* orthorhombic YSc2O4 [Cmcm, No. 63], neutral O interstitial, 42-atom cell: r2SCAN+D3(BJ)-ATM density of states within about 0.4 eV of the Fermi energy 0.133 states/eV per atom
* monoclinic In2Ga2PSb3 [Cm, No. 8], neutral P-on-Sb antisite defect (site 6 of 6), 48-atom cell: r2SCAN mean radial displacement of the defect's first coordination shell (positive outward) -0.204 Å, maximum host-atom displacement 0.248 Å
* NiSe2, ultrathin sheet: LDA WF 5.10 eV
* tetragonal CaCoMnGe2 (100) surface [I-4m2, No. 119], 3.9 Å film: PBEsol+SOC WF 3.73 eV
* CdSe [Fm-3m]: BEEF-vdW density of states within about 0.4 eV of the Fermi energy 0.332 states/eV per atom
* hexagonal YH3O3 [P63/m], (10-10) surface, 10.8 Å film: TASK ionization potential (IP) 5.92 eV
* orthorhombic RbHg2InTe4 [I222, No. 23], neutral Hg-on-In antisite defect, 32-atom cell, from the pure elements: r2SCAN formation enthalpy 1.85 eV
* orthorhombic Fr4RbBr5 (100) surface [Immm, No. 71], 10.2 Å film: HSE06 ionization potential (IP) 6.05 eV
* hexagonal TaNiSi [P-62m, No. 189], neutral vacancy on the Ta sublattice, 27-atom cell: r2SCAN mean radial displacement of the defect's first coordination shell (positive outward) -0.038 Å, maximum host-atom displacement 0.329 Å
* tetragonal In3Ga2Te3Se2 (100) surface [I4/mmm, No. 139], 6.2 Å film: PET-OMat-S (machine-learned potential) surface formation energy 0.23 J/m2
* InGa5Te4S2 [Cm], sheet, 1 layer: BEEF-vdW hole effective mass mh* harmonically averaged over directions 0.317 m0
* monoclinic ScRh4In3 [C2/m, No. 12]: r2SCAN density of states within about 0.4 eV of the Fermi energy 0.438 states/eV per atom
* Ca2Ti2SnO8 [C2/m], (110) surface, 10.5 Å film: HSE12s ionization potential (IP) 7.49 eV
* monoclinic Cd2Zn2Hg2S3Se3 [Cm, No. 8]: r2SCAN+rVV10 median optical transition energy 5.147 eV
* monoclinic K2AgAuS2 (010) surface [C2/m, No. 12], 12.6 Å film: r2SCAN+D4 theoretical minimum direct band gap 2.531 eV
* monoclinic Si6Ge5Sn [Pm, No. 6], Al substitutional on Si (site 4 of 6), 1 in 24: r2SCAN ΔE_sub 0.56 eV
* half-Heusler TiPtGe, Lu substitutional on Ti, 1 in 8: LDA (remark: doubtful) total magnetic moment per cell 0.011 μ_B, maximum local spin moment 0.001 μ_B
* tetragonal Ba2Ga3Al4Ge [P-4m2, No. 115], Cu substitutional on Ge, 1 in 4: LDA density of states within about 0.4 eV of the Fermi energy 0.292 states/eV per atom
* δ-Cr, substitutional Mg (14-fold site), 1 in 32: HSE06 density of states within about 0.4 eV of the Fermi energy 0.475 states/eV per atom
* AlOCl, neutral vacancy on the Cl sublattice in a sheet, 24-atom cell: LDA total magnetic moment per cell 1 μ_B, maximum local spin moment 0.237 μ_B
* tetragonal Hf4TaN4 (001) surface [I4/m, No. 87], 6.8 Å film: r2SCAN WF 3.04 eV
* tetragonal CaPdMnGe2 [I-4m2, No. 119]: PBEsol formation energy from the elements -0.54 eV/atom
* monoclinic BaMg3Ga2 [C2/m, No. 12]: r2SCAN formation energy from the elements -0.32 eV/atom
* tetragonal Au4Cu (100) surface [I4/m, No. 87], 12.8 Å film: vdW-DF-cx theoretical VBM–CBM gap 0.00 eV
* Nb2CuSi2 [Immm]: r2SCAN theoretical VBM–CBM gap 0.00 eV
* orthorhombic ordered Mg3Si1.5Ge0.5 [Amm2, No. 38]: PET-OMAD-S (machine-learned potential) Voigt–Reuss–Hill shear modulus 26.95 GPa, E_Hill 69.90 GPa, frequency of the highest optical mode at Γ in the computed cell 380.9 1/cm, Mg3Si2–Mg3Ge2 mixing energy (P4/mbm endmembers as reference) 2.068 meV per atom, polycrystalline Poisson's ratio ν (Hill average) 0.297, longitudinal sound speed in the polycrystalline material 5.958 km s⁻¹
* InAl2C [P63/mmc], Pb substituting for In, 1 in 8: r2SCAN+rVV10+SOC density of states within about 0.4 eV of the Fermi energy 0.146 states/eV per atom
* rhombohedral In2S2Se [R-3m, No. 166]: HSEsol me* 0.25 m0
* Ti5Zn2Ga5 [C2/m], neutral Ti vacancy (next to 6 Ga, 2 Ti and 4 Zn), 36-atom cell, from the pure elements: PBEsol formation enthalpy 2.21 eV
* monoclinic Ni2Zr3Ge4 [C2/m, No. 12], neutral vacancy on the Zr sublattice (8-fold site), 27-atom cell: HSEsol density of states within about 0.4 eV of the Fermi energy 0.368 states/eV per atom
* chalcopyrite CuGaTe2, Cr substitutional on Ga, 1 in 10: r2SCAN+rVV10 (remark: doubtful: it includes the strain energy of another functional's geometry) ΔE_sub 0.96 eV
* tetragonal RbMgBi (100) surface [P4/nmm, No. 129], 9.9 Å film: HSE06 surface formation energy 0.36 J/m2